First-principles data

amorphous Zr0.9Ti0.1O1.22N0.52 on GaN | r2SCAN with hybrid band edges (remark: a learned potential made the glass; this method failed a lab check: barrier for electrons) | electron injection barrier 0.568 eV
silver(001) in contact with disilicon dinitride oxide (010) | r2SCAN+rVV10 with HSE06 band edges | electron Schottky barrier 4.12 eV
orthorhombic Na2PtO2(011) on top of 4H silicon carbide (10-10) | r2SCAN+rVV10 with HSE06 band edges | valence band lineup (film measured from the substrate) 0.78 eV | conduction band lineup (film measured from the substrate) 0.83 eV
AlGaAs2(001)–TaNi2 interface | DFT (r2SCAN) | interface energy per unit area 1.01 J m-2
gallium nitride (10-10)–zirconium monohydride interface | r2SCAN with HSE06 band edges (remark: this method failed its lab check) | electron Schottky barrier 0.73 eV | hole Schottky barrier 2.42 eV
Si0.8Ta0.2O1.28N0.55 on a gallium nitride substrate | dielectric-dependent PBE0 (remark: a learned potential made the glass) | calculated energy gap of the insulator 5.947 eV
tetragonal InGaP2(001) [zincblende (100)] on top of cubic copper(I) bromide (100), coincidence cell 2 | r2SCAN+rVV10 with HSE06 band edges (remark: not checked against measurements) | valence band lineup (film measured from the substrate) -0.26 eV | conduction band lineup (film measured from the substrate) -0.66 eV
silicon(110)–zirconium disilicide interface, with As segregated at the interface | DFT (r2SCAN) | interface energy per unit area 1.10 J m-2
Zn0.9Ti0.1O1.1 on a 1L molybdenum disulfide substrate | r2SCAN with hybrid band edges (remark: a learned potential made the glass; this method failed its lab check) | electron injection barrier 0.715 eV | hole injection barrier 0.578 eV
β-Ga2O3(010)–TaPd2 interface | r2SCAN with HSE06 band edges (remark: this method failed its lab check) | electron Schottky barrier 0.35 eV | hole Schottky barrier 3.83 eV
rhenium(0001) in contact with TaN-terminated ditantalum nitride (−12−11) | r2SCAN+rVV10 | work of interfacial separation per unit area 4.65 J m-2 | work of adhesion (capped at twice the metal surface energy) 4.65 J m-2 | contact angle (CA) 63 ° | equilibrium interfacial distance d_0 2.23 angstrom
CsCl-type YAg(100)/tetragonal praseodymium oxybromide (001) stack | r2SCAN+rVV10 (remark: this method failed a lab check: work of separation) | interface separation energy 0.47 J m-2
orthorhombic silver thiophosphate (100)/trigonal Li2CeN2(0001) stack | r2SCAN+rVV10 | interface separation energy 0.76 J m-2 | closest atomic contact across the interface 2.13 angstrom | potential step due to the interface dipole 1.65 eV
delafossite PtCoO2(0001)/trigonal zirconium disulfide (0001) stack | r2SCAN+rVV10 (remark: this method failed a lab check: work of separation) | interface separation energy 2.68 J m-2
aluminum nitride (0001)–NiZn interface | r2SCAN with HSE06 band edges (remark: this method failed its lab check) | electron Schottky barrier 2.21 eV | hole Schottky barrier 3.40 eV
tetragonal magnesium silicon arsenide (100) on top of chalcopyrite magnesium germanium phosphide (100), coincidence cell 2 | r2SCAN+rVV10 with HSE06 band edges (remark: not checked against measurements) | valence band lineup (film measured from the substrate) 0.32 eV | conduction band lineup (film measured from the substrate) 0.00 eV